We ran HSE06 hybrid DFT on RhMn3Se8 (space group P-3m1) and found that its computed band gap E_g is 0.0 eV. When tetragonal Ag2Ba2NiO2Se2 (space group I4/mmm) is calculated with DFT-LDA, the mean density of states in a window of roughly ±0.4 eV centred on E_F is 0.652 states/eV per atom, the DOS spin polarization near E_F is -53.06 % and the largest local spin magnetic moment μ_spin is 0.917 Bohr magnetons.